Measurements on ULiO3 (R3c) find a formation enthalpy of -1522.3 kJ/mol, or -3.1555 eV/atom (298.15 K, solution calorimetry). At the r2SCAN level, ULiO3 in No. 167 shows an energy of formation of -3.19 eV per atom.

At the rev-vdW-DF2 level, SiTe in No. 36 shows a mean electron mass of 0.20 electron masses.

According to MS2, AuCs2H5 in No. 107 ((001) in-plane biaxial strain of -3%) has a volume of 22.3 Å³ per atom.

At the PET-OMat-S+D3(BJ) (machine-learned potential) level, C7H5NO5 in No. 2 ((100) in-plane biaxial strain of +0.8%) shows an energy relative to the unstrained cell of 0.058 meV/atom and a mean in-plane stress, positive in tension of 0.152 GPa.

At the SevenNet-0+D3(BJ) (machine-learned potential) level, Al2GaSe3 in No. 12 shows a volume of 24.2 Å³ per atom.

According to HSE06, Cd4Hg2S3Se3 in No. 156 has a lattice constant a of 4.266 Å, a lattice constant c of 20.89 Å, a density of 5.974 g/cm³, a mean distance to the nearest neighbour of 2.588 Å, a shortest distance from Se to its first shell of neighbours of 2.635 Å and a longest distance from Se to its first shell of neighbours of 2.674 Å.

At the WC level, BaMg5Ga2 in Immm shows a volume of 24.8 Å³ per atom.

According to LDA, C28H22O2S4 in No. 14 (P = 2 GPa) has a hole mass (harmonic mean over directions) of 1.320 m_e.